Calculated properties

With DD-r²SCANH, we obtain for Mg$_{3}$Cd$_{3}$S$_{4}$Te$_{2}$ in P3m1 a theoretical largest eigenvalue gap in the neighborhood of the Fermi level of 1.446 eV and a theoretical highest occupied to lowest unoccupied eigenvalue gap of 1.446 eV.
Calculations on Ta substituting for Ge in A15 Mo3Ge in Pm-3n (1 in 8) with PET-MAD-S 1.6 (machine-learned potential) yield an energy of substitution of 0.68 eV.
With r2SCAN, we obtain for a ruthenium-for-rhodium substitution in Hf$_{3}$RhCu$_{2}$Al$_{3}$ in P31m (1 in 6) an average DOS within approximately ±0.4 eV of the Fermi level of 0.588 states/eV per atom.
Calculations on a neutral Lu vacancy in Lu3Pd4 in R-3 (28-atom cell) with r2SCAN yield a mean outward relaxation of the nearest neighbours around the defect of -0.150 Å and a maximum displacement of a host atom from its unrelaxed position of 0.550 Å.
Calculations on YScVAsO8 in I-4m2 with PBEsol yield a mean high-frequency relative permittivity of 4.328, an isotropically averaged refractive index n(λ → ∞) of 2.080 and an optical birefringence (extraordinary minus ordinary) of 0.228.
With HSE06, we obtain for CuAlGe(110) surface in F$\bar{4}$3m (4.1 Å film) a theoretical band-gap energy of 0.00 eV.
With HSE06, we obtain for Ga$_{2}$Ge$_{2}$O$_{7}$(010) surface in C2/m (12.8 Å film) a mean distance to the closest neighbouring atom of 1.778 Å, a slab thickness d between the centres of the outermost atoms of 11.64 Å and a minimum distance between any two atoms of 1.721 Å.
With r2SCAN, we obtain for a lithium-for-magnesium substitution (site 5 of 5) in Mg$_{15}$Co in P$\bar{6}$m2 (1 in 45) a unit-cell edge length a of 6.274 Å, a c lattice constant of 10.09 Å and a mean distance between the dopant and its 12 nearest neighbours of 3.096 Å.